With DFT (PBEsol), we obtain for a (010) film of Ru2CuAl3 (about 12 Å thick ({110} on the underlying cubic axes), with W for the outermost Ru) a mean distance to the nearest neighbour of 2.556 Å, a height between the outermost atoms of 11.56 Å and a distance from a replaced site to the nearest atom of the rest of the film of 2.599 Å.
Calculations on Al2 In1 Ni3 (P4/mmm) with DFT (PBEsol) (remark: without LO-TO splitting) yield a highest zone-center phonon frequency of 352 cm-1.
With HSE06 hybrid DFT, we obtain for WAs2 (Cmc21) a calculated band gap of 0.00 eV.
Calculations on Al11 In1 Sb12 (Cm) with PET-OMAD-S (machine-learned potential) (remark: doubtful: it relaxed to a cell whose proportions differ from the given one's by over 8%) yield a shear modulus (Hill average) of 23.22 GPa, a Young's modulus (Hill average) of 61.15 GPa, a highest zone-centre vibration of the computed cell of 241.1 cm⁻¹, an energy of mixing from InSb and AlSb in the Cmcm structure of 6.351 meV/atom, a Poisson's ratio (Hill average) of 0.317 and a longitudinal speed of sound in a polycrystal of 3.918 km/s.
With HSE06 hybrid DFT, we obtain for a (10-10) film of VMoSi (about 12 Å thick (on the ordered crystal's own axes), with Zr for the outermost V) a density of states within about 0.2 eV of the Fermi level of 0.379 states/eV per atom.
Calculations on Al incorporated on the Sn sublattice (Al_Sn) in Sn1 Te1 (Pnma) (1 in 16) with rVV10 yield a density of states within about 0.4 eV of the Fermi level of 0.155 states/eV per atom.
Calculations on the (010) facet of Ir1 Si1 Te1 (P2₁/c) (12.5 Å film) with HSEsol yield an electron affinity of 4.71 eV.
Calculations on the (010) facet of As2 Ga3 In2 Sb3 (Imm2) (8.6 Å film) with MACE-MPA-0 (machine-learned potential) yield a surface energy of 0.42 J/m2.
Calculations on the (001) facet of γ-LiFeO₂ (6.1 Å film) with DFT (PBEsol) yield a net magnetic moment of 0.93 μB/atom.
Calculations on neutral Rh on the Zn site (Rh_Zn) in Ba1 Rh2 Zn1 (R3m) (32-atom cell) with BEEF-vdW yield a density of states within about 0.4 eV of the Fermi level of 0.884 states/eV per atom.
Calculations on Ag1 As1 O2 (C2) with DFT (PBEsol) yield a volume of 16.2 Å³/atom.
Calculations on a neutral Nb vacancy in NbWMoCo5 (Amm2) (32-atom cell) with DFT (PBEsol) (remark: doubtful) yield a largest spin moment on one atom of 0.312 μB.
Calculations on the (100) facet of Br1 K3 O1 (P4/mbm) (14.5 Å film) with r2SCAN+D3(BJ)-ATM yield a surface energy of 0.37 J/m2.
Calculations on a neutral La vacancy (V_La) in Fe2 La1 O6 Sc1 (R3) (40-atom cell, from the pure elements) with AM05 (remark: doubtful: it includes the strain energy of another functional's geometry) yield a formation energy of 7.93 eV.
With r2SCAN meta-GGA, we obtain for Mo1 Nb11 (Cmmm) a lattice constant a of 4.639 Å, a lattice constant b of 14.01 Å, a lattice constant c of 6.566 Å, a density of 8.700 g/cm³, a mean distance to the nearest neighbour of 2.824 Å and a shortest distance between two atoms of 2.808 Å.
Calculations on the (010) facet of Cu3 Nb2 O8 (P1̄) (14.4 Å film) with HSE06 hybrid DFT (remark: not the ground state) yield an electron affinity of 2.27 eV.